DFT results

Formula & Case & Method & Remark & Closest H-Al separation at the solute atom [Å] & Bader charge on the H solute atom [e] \\
\hline
H at the Cu(111)/Al-terminated wurtzite AlN(0001) coincidence interface & ground-state solute site, one solute per 0.72 nm² of interface, lattice-matched at 13:9 surface cells with a 13.9° twist, AlN strained by -2.2% and -2.2% & r²SCAN & an idealized interface, with no sites tried inside the AlN & 1.78 & -0.60 \\